Computed values

With LAK on r2SCAN geometries, we obtain for a Ga atom (with a share of the trapped electrons; neighbours O at 1.87, 1.89, 1.96 and 1.98 Å; nearest metal In at 2.71 Å; 1.7 Å from the defect) at an O vacancy (charge 0; the missing O was bonded to 1 In and 2 Ga; nearest metals Ga at 1.7 Å, In at 1.8 Å, Ga at 2.4 Å, Ga at 3.4 Å and Ga at 3.4 Å) in a-InGaO (In:Ga = 1:2) (remark: such values missed their lab check; a learned potential made the glass; it may ionize in a larger cell; the sign means little, as η is near 1) a quadrupole coupling C_Q of ⁷¹Ga of -6.6 MHz and a field-gradient asymmetry η of 0.89. Calculations on a Ga atom (bonded to 5 O; to 4 O without the defect; 3.56 Å from the defect) at an O vacancy (charge +2; the missing O was bonded to 1 In and 2 Ga; nearest metals In at 2.3 Å, Ga at 2.5 Å, Ga at 2.9 Å, Ga at 3.1 Å and Ga at 3.3 Å) in a-InGaO (In:Ga = 1:5) with r2SCAN (remark: such values missed their lab check; a learned potential made the glass; includes a lasting rearrangement of the glass) yield a quadrupole coupling C_Q of ⁷¹Ga of 17.8 MHz and a field-gradient asymmetry η of 0.67. Calculations on a Ga atom (bonded to 4 O; 2.76 Å from the defect) at interstitial H (charge -1; as a hydroxyl; nearest metals Ga at 2.4 Å, Zn at 2.5 Å, Ga at 2.8 Å, In at 2.8 Å and Zn at 3.0 Å) in amorphous phase of In-Ga-Zn-O with 1:4:1 cation stoichiometry with HSE06 on r2SCAN geometries (remark: such values missed their lab check; a learned potential made the glass; metals trap two of the electrons, and in HSE06 such forms are almost never as stable as charge +1) yield a quadrupole coupling C_Q of ⁷¹Ga of 19.9 MHz. Calculations on a Ga atom (bonded to 5 O at 1.87 to 2.16 Å) in a-InGaO (In:Ga = 1:1) (defect-free, quenched sample 8) with r2SCAN (remark: such values missed their lab check; a learned potential made the glass) yield a quadrupole coupling C_Q of ⁷¹Ga of -17.2 MHz and a field-gradient asymmetry η of 0.44. With HSE06 on r2SCAN geometries, we obtain for a Ga atom (bonded to 4 O; to 5 O without the defect; 2.48 Å from the defect) at an O vacancy (charge +2; the missing O was bonded to 2 Ga and 1 Zn; nearest metals Ga at 1.4 Å, Zn at 2.2 Å, Ga at 2.5 Å, Zn at 2.7 Å and Zn at 2.8 Å) in amorphous In-Ga-Zn oxide (In:Ga:Zn = 2:1:3) (remark: such values missed their lab check; a learned potential made the glass; includes a lasting rearrangement of the glass) a quadrupole coupling C_Q of ⁷¹Ga of 19.1 MHz. Calculations on a Ga atom (bonded to 4 O; 3.59 Å from the defect) at an O vacancy holding two H (charge 0; as two H on metals; the missing O was bonded to 1 In, 1 Ga and 1 Zn; nearest metals Zn at 1.8 Å, Ga at 2.1 Å, In at 2.6 Å, Ga at 3.1 Å and Ga at 3.2 Å) in amorphous phase of In-Ga-Zn-O with 1:2:1 cation stoichiometry with HSE06 on r2SCAN geometries (remark: such values missed their lab check; a learned potential made the glass; the sign means little, as η is near 1) yield a quadrupole coupling C_Q of ⁷¹Ga of 11.7 MHz. With r2SCAN, we obtain for a Ga atom (bonded to 4 O; 3.46 Å from the defect) at an O vacancy (charge 0; the missing O was bonded to 2 Ga and 1 Zn; nearest metals Ga at 1.5 Å, Ga at 1.7 Å, Ga at 3.5 Å, Ga at 3.6 Å and Zn at 3.6 Å) in a-GaZnO (Ga:Zn = 1:1) (remark: such values missed their lab check; a learned potential made the glass; includes a lasting rearrangement of the glass) a quadrupole coupling C_Q of ⁷¹Ga of -21.9 MHz and a field-gradient asymmetry η of 0.49. With LAK on r2SCAN geometries, we obtain for a Ga atom (neighbours O at 1.82, 1.82 and 1.91 Å; H at 1.58 Å; nearest metal Zn at 2.59 Å; 1.58 Å from the defect) at an O vacancy holding one H (charge -1; as H on metal; the missing O was bonded to 1 Ga and 3 Zn; nearest metals Zn at 1.7 Å, Ga at 1.9 Å, Zn at 1.9 Å, Zn at 2.0 Å and Zn at 3.5 Å) in a-GaZnO (Ga:Zn = 1:2) (remark: such values missed their lab check; a learned potential made the glass; it may ionize in a larger cell; metals trap two of the electrons, and in HSE06 such forms are almost never as stable as charge +1) a quadrupole coupling C_Q of ⁷¹Ga of 21.8 MHz and a field-gradient asymmetry η of 0.71. With r2SCAN, we obtain for a Ga atom (with a share of the trapped electrons; neighbours O at 1.82, 1.86 and 1.91 Å; nearest metal In at 2.63 Å; 1.71 Å from the defect) at an O vacancy (charge 0; the missing O was bonded to 2 In and 1 Ga; nearest metals In at 1.5 Å, Ga at 1.7 Å, Zn at 2.5 Å, In at 2.7 Å and Ga at 3.0 Å) in reduced-density amorphous InGaZnO₄ (ρ = 4.75 g cm⁻³) (remark: such values missed their lab check; a learned potential made the glass; includes a lasting rearrangement of the glass; the sign means little, as η is near 1) a quadrupole coupling C_Q of ⁷¹Ga of 13.5 MHz and a field-gradient asymmetry η of 0.82. With r2SCAN, we obtain for a Ga atom (bonded to 4 O; 3.57 Å from the defect) at an O vacancy (charge 0; the missing O was bonded to 3 Ga; nearest metals Ga at 1.6 Å, Ga at 1.7 Å, Zn at 3.4 Å, Zn at 3.4 Å and Ga at 3.5 Å) in a-GaZnO (Ga:Zn = 2:1) (remark: such values missed their lab check; a learned potential made the glass; includes a lasting rearrangement of the glass) a quadrupole coupling C_Q of ⁷¹Ga of -24.0 MHz and a field-gradient asymmetry η of 0.20. With LAK on r2SCAN geometries, we obtain for a Ga atom (bonded to 4 O; 2.52 Å from the defect) at interstitial H (charge -1; as a hydroxyl; nearest metals Ga at 2.4 Å, Ga at 2.5 Å, Ga at 2.5 Å, Ga at 2.7 Å and Ga at 2.9 Å) in a-GaZnO (Ga:Zn = 5:1) (remark: such values missed their lab check; a learned potential made the glass; metals trap two of the electrons; includes a lasting rearrangement of the glass) a quadrupole coupling C_Q of ⁷¹Ga of 22.4 MHz. With LAK on r2SCAN geometries, we obtain for a Ga atom (bonded to 4 O; 3.46 Å from the defect) at an O vacancy (charge 0; the missing O was bonded to 4 Ga; nearest metals Ga at 1.2 Å, Ga at 1.7 Å, Ga at 2.2 Å, Ga at 2.5 Å and Ga at 3.5 Å) in amorphous Ga2O3 (remark: such values missed their lab check; a learned potential made the glass; the sign means little, as η is near 1) a quadrupole coupling C_Q of ⁷¹Ga of -8.5 MHz. With LAK on r2SCAN geometries, we obtain for a Ga atom (bonded to 6 O; 3.94 Å from the defect) at interstitial H (charge -1; as H on metal; nearest metals In at 1.9 Å, In at 1.9 Å, Ga at 2.6 Å, In at 3.2 Å and Ga at 3.3 Å) in a-InGaO (In:Ga = 2:1) (remark: such values missed their lab check; a learned potential made the glass; usually not the lowest form at this charge; includes a lasting rearrangement of the glass) a quadrupole coupling C_Q of ⁷¹Ga of -13.0 MHz. Calculations on a Ga atom (bonded to 4 O; 3.50 Å from the defect) at an O vacancy holding two H (charge +2; as one H on metal and a hydroxyl; the missing O was bonded to 1 In and 2 Ga; nearest metals Ga at 1.9 Å, In at 2.1 Å, Ga at 2.5 Å, In at 3.1 Å and Ga at 3.5 Å) in amorphous phase of In-Ga-Zn-O with 2:3:1 cation stoichiometry with HSE06 on r2SCAN geometries (remark: such values missed their lab check; a learned potential made the glass) yield a quadrupole coupling C_Q of ⁷¹Ga of -18.4 MHz. Calculations on a Ga atom (bonded to 4 O and 1 H; to 5 O without the defect; 2.02 Å from the defect) at an O vacancy with one H 3.1 Å away (charge -1; as H on metal; the missing O was bonded to 1 In, 1 Ga and 2 Zn; the metals nearest to the vacant site are In at 1.7 Å, In at 2.1 Å, Zn at 2.2 Å, Ga at 2.7 Å and Zn at 3.2 Å) in amorphous In-Ga-Zn oxide (In:Ga:Zn = 1:1:2) with LAK on r2SCAN geometries (remark: such values missed their lab check; a learned potential made the glass; metals trap two of the electrons, and in HSE06 such forms are almost never as stable as charge +1; includes a lasting rearrangement of the glass) yield a quadrupole coupling C_Q of ⁷¹Ga of -28.9 MHz.